{"compound": "polar orthorhombic (Pca21) ZrO2 with La on 12.5% of the cation sites and Mo on 6.25% of the cation sites", "system": "stress-free, one quasi-random Zr26La4Mo2O64 cell, uniform polarization reversal through the tetragonal structure", "method": "DFT-PBEsol", "remark": "not checked against measurements; the tetragonal structure is distorted", "energy difference between the reversed and initial states at fixed dopant positions [meV per formula unit]": -8.7, "half the switched polarization along c [μC/cm2]": 40.0}
{"compound": "strontium-doped Hf0.5Zr0.5O2 in the polar Pca2_1 phase, Sr on 3.12% of cation sites with compensating V_O on 1.56% of O sites", "system": "film orientation (001), biaxial strain 0%, one Zr16Hf15SrO63 SQS, switching path: uniform, polar ↔ spacer layer swap", "method": "DFT (r2SCAN)", "remark": "not checked against measurements", "energy difference between the reversed and initial states at fixed dopant positions [meV per formula unit]": 18.6, "half the switched polarization along c [μC/cm2]": 47.2}